The reaction Si-N + H2S → Si-SH + H-N of one molecule with one Si-N bond in hydrogenated amorphous silicon carbonitride (a-SiCN:H, 39 at.% H, Si<sub>36</sub>N<sub>22</sub>C<sub>28</sub>H<sub>54</sub> cell) (at one 1.77 Å bond picked for a low transition state, with the attacked Si bonded to 2 N and 2 C, and the leaving N to 1 H and 2 Si at angles of 116° and 118° to the bond, in the product) was studied in r²SCAN+rVV10 (remark: the glass is a bond-switching model; the attacked bond doesn't fully break), where its Bader charge of the attacked Si equals 2.80 e, its Bader charge of the leaving N equals -1.64 e, its Bader charge of the molecule's S equals -0.59 e and its Bader charge of the transferred H equals 0.44 e.
The reaction Si-O + H2 → Si-H + H-O of one molecule with one Si-O bond in OSG (SiCOH) with two methyl groups per three Si atoms (modeled as Si<sub>27</sub>C<sub>18</sub>O<sub>45</sub>H<sub>54</sub>) (final state, one representative site with initial d(Si–O) = 1.61 Å and ∠Si–O–Si = 145°, attacked Si neighbors 4 O, leaving O neighbors 2 Si) was studied in r²SCAN+rVV10 (remark: the glass is a bond-switching model), where its Bader charge of the attacked Si equals 3.12 e, its Bader charge of the leaving O equals -1.48 e, its Bader charge of the molecule's attacking H equals -0.66 e and its Bader charge of the transferred H equals 0.66 e.